Calculated properties

DFT (r2SCAN) gives Au diffusion via vacancies in orthorhombic ZrSi₂ (zirconium disilicide) in Cmcm, no. 63 (Zr-site substitution with a V_Zr partner, c < a < b setting) a Bader charge on Au at the saddle point of -1.35 e, a magnetic moment of Au at the transition state of 0 Bohr magnetons, a V_rel (saddle point) of 9.7 Å³, a closest Au-Si contact in the saddle-point configuration of 2.34 Å and a closest Au-Zr contact in the saddle-point configuration of 2.88 Å. r²SCAN on r²SCAN+rVV10 geometries predicts that a surface Au atom (bonded to 9 Au, and to Cl of the adsorbate; level with the adsorbate-free surface's top heavy atom; one of 3 alike) beside the adsorbed product of the step SiH2Cl2 → SiH2Cl* + Cl* on clean (111) surface of gold (surface coverage 0.86 nm⁻²) (remark: the real surface's full reconstruction is left out; the product may have lower forms) has an Au Bader charge (ground state) of 0.08 e and a net Bader charge of the core-ionized gold atom, core-hole charge included of 0.41 e. DFT (r2SCAN) predicts that Au diffusion via vacancies in hexagonal Os (osmium) in P6₃/mmc, no. 194 (replacing osmium, with an osmium-site vacancy as its partner) has a net atomic charge of Au from Bader analysis, lowest-energy state of -0.38 e, a magnetic moment of Au in the lowest-energy state of 0 Bohr magnetons, a relaxation volume in the lowest-energy state of -1.6 Å³ and a nearest gold-osmium separation in the lowest-energy state of 2.68 Å. DFT (r2SCAN) gives C-site Au in orthorhombic Mo₂C (molybdenum hemicarbide) in Pbcn, no. 60 a net Bader charge of gold of -1.06 e, an Au site moment, m(Au) of 0 Bohr magnetons, a trace of the relaxation volume tensor of 17.8 Å³, a minimum Au-Mo distance of 2.40 Å and a minimum Au-C distance of 2.83 Å. DFT (r2SCAN) gives C-site Au in tetragonal Ti₂CN in I4₁/amd, no. 141 (ordered phase of the alloy) a net Bader charge of gold of -0.94 e, an Au site moment, m(Au) of 0 Bohr magnetons, a trace of the relaxation volume tensor of 16.5 Å³, a minimum Au-Ti distance of 2.39 Å, a minimum Au-C distance of 3.03 Å and a minimum Au-N distance of 3.04 Å. DFT (r2SCAN) predicts that interstitial Au in amorphous Ru₄₆W₂₈N₂₆ (largest interstitial voids as initial sites, relaxed, arithmetic mean over sites) (remark: a learned potential made the glass) has a Bader partial charge of gold at rest, not at the saddle point of -0.45 e, a Bader atomic volume of Au in the relaxed resting position of 19.6 Å³, a local moment on the Au atom at its resting site of 0 Bohr magnetons and a nearest-neighbor distance of Au in the relaxed structure of 2.54 Å. DFT (r2SCAN) predicts that Auᵢ diffusion in hexagonal Ti₂AlN in P6₃/mmc, no. 194 has a net atomic charge of Au from Bader analysis, lowest-energy state of -3.15 e, a magnetic moment of Au in the lowest-energy state of 0 Bohr magnetons, a relaxation volume in the lowest-energy state of 17.0 Å³, a nearest gold-aluminum separation in the lowest-energy state of 2.30 Å and a nearest gold-titanium separation in the lowest-energy state of 2.82 Å. DFT (r2SCAN) predicts that Au at an Ru site in a-Ru₇₀Ta₃₀ (average over sites) (remark: a learned potential made the glass) has a QB(Au) of -0.85 e, a Bader atomic volume of Au of 17.9 Å³, a magnetic moment of the gold atom, m(Au) of 0 Bohr magnetons and a distance between Au and the closest atom of 2.61 Å.